Calculated properties

Sb$_2$Te$_2$Se$_3$ (C2/m, No. 12) by DFT-LDA (remark: doubtful: the cell and its end members may not have kept one structure) -> energy of mixing ΔE$_{mix}$ (reference states: Sb$_2$Te$_5$ and Sb$_2$Se$_5$, both in space group C2/m) -7.123 meV atom⁻¹